DFT results

| Crystal | Symmetry | System | Theory | Result |
|---|---|---|---|---|
| CsNi2S2 | I4/mmm | double counting: fixed, kelvin: 600 | PBEsol+DMFT at 600 K with a fixed double counting, paramagnetic | DMFT bandgap Eg in the PM phase 0.0 eV; correlation-induced mass enhancement calculated with DMFT 1.8; DMFT-calculated electronic heat capacity coefficient per f.u. 26.2 mJ/(mol K²); largest dynamically screened local magnetic moment along a single axis in the paramagnetic phase (DMFT) 0.3 μB; largest DMFT instantaneous on-site magnetic moment (z component) 1.08 μB |
| LiMnF4 | P21/c | double counting: following, kelvin: 600 | PBEsol+DMFT at 600 K, paramagnetic | DMFT bandgap Eg in the PM phase 3.0 eV; largest dynamically screened local magnetic moment along a single axis in the paramagnetic phase (DMFT) 3.9 μB; largest DMFT instantaneous on-site magnetic moment (z component) 3.98 μB |
| Mn8Al7Si9 | P4mm | double counting: fixed, kelvin: 600 | PBEsol+DMFT at 600 K with a fixed double counting, paramagnetic | DMFT bandgap Eg in the PM phase 0.0 eV; correlation-induced mass enhancement calculated with DMFT 1.4; DMFT-calculated electronic heat capacity coefficient per f.u. 29.5 mJ/(mol K²); largest dynamically screened local magnetic moment along a single axis in the paramagnetic phase (DMFT) 0.3 μB; largest DMFT instantaneous on-site magnetic moment (z component) 1.78 μB |
| rhombohedral magnesium ferrite | R3m | double counting: following, kelvin: 600 | PBEsol+DMFT at 600 K, paramagnetic | DMFT bandgap Eg in the PM phase 4.0 eV; largest dynamically screened local magnetic moment along a single axis in the paramagnetic phase (DMFT) 4.7 μB; largest DMFT instantaneous on-site magnetic moment (z component) 4.74 μB |